{"compound": "IrAl", "space_group": "Pm-3m", "system": "antisite disorder, long-range order parameter 0.75, where 1 is ordered and 0 random", "method": "r²SCAN on PBEsol geometries", "remark": "a cell changed shape, which a film might not allow", "Fermi-level DOS per atom [states/(eV atom)]": 0.31, "E − E_perfect per atom [eV/atom]": 0.254}
{"compound": "ZrN (zirconium nitride)", "space_group": "Fm-3m, cubic", "system": "self-supporting film (orientation (111), thickness 0.4 nm), atomic layers: 3, termination: Zr on both faces", "method": "RPBE on rescaled r²SCAN geometries", "Fermi-level DOS per atom [states/(eV atom)]": 0.714}